Computed values

Task: estimate the r2SCAN-D4//PBE0-D3(BJ) result for the gas-phase reaction CF2 → CF + F.
Answer: bond dissociation enthalpy at 298 K 513.2 kJ mol⁻¹

Q: What does r2SCAN-D4//PBE0-D3(BJ) give for the gas-phase reaction BCl3(NH3) → BCl3 + NH3 (remark: this method missed its lab check)?
A: The bond dissociation enthalpy at 298 K is 97.6 kJ mol⁻¹.

Task: estimate the PBE0-D3(BJ) result for the gas-phase reaction GeCl3(NMe2) → GeCl2(NMe2) + Cl.
Answer: bond dissociation enthalpy at 298 K 358.7 kJ mol⁻¹ and ΔrS(298 K, 1 bar) 143 J/(mol K)

Q: What does PBE0-D3(BJ) give for the gas-phase reaction Ge(OH)2 → Ge(OH) + OH (remark: not checked against measurements)?
A: The bond dissociation enthalpy at 298 K is 433.2 kJ mol⁻¹ and the ΔrS(298 K, 1 bar) is 151 J/(mol K).

Task: estimate the ωB97M-V//PBE0-D3(BJ) result for the gas-phase reaction WCl6 → WCl5 + Cl (remark: spin-orbit coupling is treated only roughly).
Answer: bond dissociation enthalpy at 298 K 183.1 kJ mol⁻¹, reaction free energy at 298 K and 1 bar 136 kJ mol⁻¹, reaction free energy at 500 K and 1 bar 104 kJ mol⁻¹ and reaction free energy at 700 K and 1 bar 73 kJ mol⁻¹

Task: estimate the ωB97M-V//PBE0-D3(BJ) result for the gas-phase reaction IrF3 → IrF2 + F (remark: not checked against measurements).
Answer: bond dissociation enthalpy at 298 K 293.1 kJ mol⁻¹, reaction free energy at 298 K and 1 bar 260 kJ mol⁻¹, reaction free energy at 500 K and 1 bar 238 kJ mol⁻¹ and reaction free energy at 700 K and 1 bar 214 kJ mol⁻¹

Q: What does ωB97M(2)//PBE0-D3(BJ) give for the gas-phase reaction Pb(OEt)2 → Pb(OEt) + OEt (remark: not checked against measurements)?
A: The bond dissociation enthalpy at 298 K is 278.6 kJ mol⁻¹.

Task: estimate the ωB97M-V//PBE0-D3(BJ) result for the gas-phase reaction RuCp(allyl)(CO) → RuCp(allyl) + CO (remark: this method missed its lab check).
Answer: bond dissociation enthalpy at 298 K 189.3 kJ mol⁻¹, reaction free energy at 298 K and 1 bar 141 kJ mol⁻¹, reaction free energy at 500 K and 1 bar 108 kJ mol⁻¹ and reaction free energy at 700 K and 1 bar 75 kJ mol⁻¹